First-principles data

| Compound | Space group | Functional | Result | measured |
|---|---|---|---|---|
| Th₂SiP₆O₂₁ | P6₃/m, No. 176 | r²SCAN, of the electrons alone, at long wavelengths | refractive index n 1.587; linear birefringence 0.032 | - |
| rubidium chloride | F-43m, No. 216 | PBEsol | density 2.08 g/cc | RbCl (cubic, Fm-3m): density = 2.76 g/cm³ (298 K) |